Simulation summary

r2SCAN shifted to the HSE06 gap run on In3CrS6 [R3] finished: calculated absorption edge offset above E_g = 0.17 eV, photon energy at which the direct absorption coefficient reaches 10 μm⁻¹ = 2.80 eV, coefficient of direct absorption for 589 nm light = 0.00 per μm, ideal solar cell efficiency for a 0.5 μm thick absorber with direct absorption only = 12.9 %